First-principles data

compound; symmetry; system; theory; remark; result
HfVO4; I41md; -; PET-OMat-S (machine-learned potential); -; lowest optical phonon at the zone centre (negative if imaginary) 92.27 cm⁻¹
Y3AsTe2; P-3m1; -; HSE06; -; volume 27.4 Å³ per atom
NaBa2CsCl6; R3; -; PBEsol; without LO-TO splitting; top optical phonon 218 cm⁻¹
ordered Ba0.5Ca0.5F; R-3m; uniaxially strained by +1.6% along [11-20], zero transverse strain; mBJ; -; calculated band gap 0.00 eV
MoCu4; I4/m; -; r2SCAN+rVV10; -; volume 12.3 Å³ per atom
Cs2TlCl3; Immm; +0.75% biaxial strain parallel to (001); SCAN0; -; calculated smallest direct gap 6.078 eV
Rh2Ni3; Immm; -; r2SCAN+rVV10; doubtful: it includes the strain energy of another functional's geometry; energy of formation 0.02 eV per atom
Ba3OS2; P-3m1; -; r²SCAN; -; volume 28.6 Å³ per atom